Calculated properties

According to LAK on r²SCAN geometries, Si (Fd-3m) doped with 0.781 at.% substitutional Ti (3.9×10²⁰ cm⁻³) (periodic dopants in charge state q = 0, undoped lattice parameters from r2SCAN, w/o SOC) (remark: not checked against measurements) has a mean position above Ev of the Ti d level in the conduction band of 1.53 eV, an energy above the valence band edge of the bottom of the conduction-band Ti d level of 1.04 eV, a high-energy edge of the titanium d level in the conduction band, measured from the top of the valence band of 2.18 eV, a degree of filling of the Ti d-derived band lying in the conduction band of 0.0 % and a Ti-projected weight of the Ti d resonance in the conduction band of 51 %.